Calculated properties

H-terminated Si(100)-(2×1) (one H per dimer atom), C atom (in C4H13N2Si; bonded to 3 H and N; one of 4 alike) of the adsorbed product of the step Si-H* + SiH(NMe2)3 → Si-SiH(NMe2)2* + HNMe2, surface coverage 0.85 nm⁻² / r²SCAN+rVV10 (remark: the product may have lower forms) / shortest bond length C-H 1.09 Å / longest bond length C-H 1.10 Å / bond length C-N 1.45 Å / height above the adsorbate-free surface's top heavy atom 2.2 Å
gas-phase ion-pair formation e⁻ + Htfac → CF3C(OH)CHCO⁻ (rearranged) + CH3⁺ + e⁻, parent molecule: trifluoroacetylacetone (enol) / PBE0-D3(BJ)//ωB97X-D3(BJ) (remark: not checked against measurements) / thermochemical threshold energy at 0 K 10.32 eV
Al₃Sc(111) slab with Al/Sc termination and a NH₃ adsorbate layer, simulation cell of 1.16 nm² in the surface plane / optB88-vdW//rev-vdW-DF2 (remark: not checked against measurements; at best metastable in rev-vdW-DF2; a forced packing, past saturation) / mean adsorption energy per adsorbate (negative if bound) (6.0 per nm²) -0.49 eV
Ti ad-cluster of 5 atoms on Mo(110), lowest-energy flat-lying configuration / r²SCAN+rVV10 / shortest Ti-Ti distance within the cluster 2.78 Å / shortest distance to a surface Mo atom 2.53 Å / net Bader charge on the cluster 3.04 e / net Hirshfeld spin moment on the cluster 1.4 μB / adhesion energy against the free cluster frozen in this shape (positive if bound) 18.41 eV